DFT results

* intermetallic Mn₃Fe₃Co₂Ni₂ (P4mm), -1.5% isotropic strain within the (001) plane: SOGGA (remark: doubtful) magnetization M 0.74 μ_B/atom
* calcium tungsten manganese phosphide CaWMnP₂ (I4̄m2), under uniaxial strain of -2% in the [100] direction: DFT-r2SCAN magnetization M 0.60 μ_B/atom
* intermetallic MnCo₂Pb (Fm3̄m): DFT-PBEsol magnetization M 1.28 μ_B/atom
* intermetallic VPd₃ (P6₃/mmc): PBEsol+SOC magnetization M 0.00 μ_B/atom